DFT results

crystal; system; functional; remark; log10 of the uptake selectivity for W(110) over SiO2 (ratio of rates) at 150 °C; log10 of the uptake selectivity for W(110) over SiO2 (ratio of rates) at 250 °C; log10 of the uptake selectivity for W(110) over SiO2 (ratio of rates) at 350 °C
clean W(110) surface versus an a-SiO2 surface with 4.1 OH groups per nm²; "initial uptake of HfCl4 after the inhibitor diethyl disulfide (100 Pa; a layer with a one-molecule gap in each cell wherever it stays), precursor at 10 Pa"; transition-state theory on optB88-vdW//r2SCAN+rVV10 (no better than guessing on published processes); "r2SCAN+rVV10 missed its lab check on sticking probabilities; first steps on ideal surfaces, not a film's selectivity; one patch of a glass that a learned potential made; the slab has a lower form; this approach missed its lab check on selectivity; uptake on W(110) is rough"; 0.0; 0.0; -0.7